r2SCAN meta-GGA gives Ag2CuAl2 in I4/mmm an atomic volume of 15.5 Å3/atom.